Simulation summary

Crystal & Case & Method & Remark & Reverse activation barrier from the separately adsorbed products [eV] \\
\hline
HCOOH(ads) → HCO(ads) + OH(ads) on O-covered Ru(10-15), initial O coverage 8.9 atoms nm⁻² & surface cell area 1.35 nm² & optB88-vdW//rev-vdW-DF2 & the same calculation in rev-vdW-DF2 missed its lab check on clean surfaces' barriers; the layer rearranges into a higher form than its reference, and a lower one may exist; the barrier may be too high, as the path starts above the reactants' lowest state; the search may have missed a lower arrangement of the layer & 1.02 \\